{"formula": "AuAl", "sg": "Pnma, #62", "xc": "HSE06", "V/N [Å³/atom]": 17}